formula  symmetry  case  theory  remark  substitution energy [eV]
Ti₅C₄N  No. 166  Cl on the C site (site 2 of 2), 1 in 16  BLYP  doubtful: it includes the strain energy of another functional's geometry  1.55
TiZr₂TaSe₈  No. 12  As on the Se site (site 1 of 4), 1 in 16  SevenNet-0 (machine-learned potential)  doubtful: it includes the strain energy of another functional's geometry  0.99
Ni6BSi2  P31m  Ge substituting for Si, 1 in 6  DFT (PBEsol)  -  0.83
HfAlC₂  No. 123  Sn on the Al site, 1 in 8  DFT (PBEsol)  -  1.43
D022 VAl3  I4/mmm  Re substituting for V, 1 in 9  rev-vdW-DF2  doubtful: it includes the strain energy of another functional's geometry  0.53
NiAs-type NbS  -  Te on the S site, 1 in 18  r2SCAN+SOC  -  2.44
MgPd₉Cu₂  No. 123  Ag on the Cu site, 1 in 8  HSE06 hybrid DFT  -  0.26
Pt₅Al  No. 65  Au on the Pt site (site 1 of 3), 1 in 30  PET-OMat-S (machine-learned potential)  -  0.57
thortveitite (Sc₂Si₂O₇)  -  Se on the Sc site, 1 in 8  r2SCAN meta-GGA  doubtful: it includes the strain energy of another functional's geometry  10.85
LaRh₆Si₄  No. 187  As on the Si site (8-fold site), 1 in 12  TM  doubtful: it includes the strain energy of another functional's geometry  0.56
Ti₅Cu  No. 65  Li on the Cu site, 1 in 6  HSE06 hybrid DFT  -  1.19
MgCdZn6O8  Pm  P substituting for O (site 5 of 8), 1 in 16  DFT (PBEsol)  -  4.52
YSc2In3Te6  C2/m  I substituting for Te (site 1 of 2), 1 in 18  r2SCAN meta-GGA  -  0.49
CuI₂O₆  No. 4  S on the O site (site 3 of 6), 1 in 24  r2SCAN+rVV10  doubtful: it includes the strain energy of another functional's geometry  2.14
GaB₂P₃  No. 156  Zn on the Ga site (site 1 of 2), 1 in 8  DFT-LDA  doubtful: it includes the strain energy of another functional's geometry  -0.43
HfTaNbC₃  No. 156  Si on the C site (site 5 of 6), 1 in 24  OFR2  doubtful: it includes the strain energy of another functional's geometry  2.65
Y₅Sc₄In₄  No. 2  Zr on the Sc site, 1 in 8  DFT (PBEsol)  -  0.25
SrTa₂V₂O₁₁  No. 8  Zr on the vanadium site (site 2 of 2), 1 in 4  r2SCAN meta-GGA  -  0.48
CaZrIr4Si4  P4/mmm  Ru substituting for Ir, 1 in 12  r2SCAN+SOC  doubtful: it includes the strain energy of another functional's geometry  0.33
Au7AgSn2Sb2  C2/m  Al substituting for Sn, 1 in 8  MACE-MPA-0 (machine-learned potential)  -  -0.31
Ta₂Nb₇  No. 12  Hf on the Nb site (site 1 of 4), 1 in 28  MACE-MPA-0 (machine-learned potential)  -  0.18
C15 TaV₂  -  In on the vanadium site, 1 in 16  r2SCAN meta-GGA  -  0.46
Ba3LaTi4O12  P4/mmm  Cs substituting for Ba (site 2 of 3), 1 in 6  PET-OMAD-S (machine-learned potential)  -  3.00
Al₂B₃As₃Sb₂  No. 5  Sn on the Al site (site 2 of 2), 1 in 10  r2SCAN+D3(BJ)-ATM+SOC  doubtful: it includes the strain energy of another functional's geometry  1.93